Calculated properties

Formula, Symmetry, Method, Formation energy from the elements [eV per atom]
InRhCu10, Cm, DFT (r2SCAN), 0.0
K2NaLiAg4I8, P222, DFT (r2SCAN), -1.0
SrY2Ni4Ga2, C2/m, MACE-MPA-0 (machine-learned potential), -0.5
Mo4CoGaSe8, F-43m, DFT (PBEsol), -0.5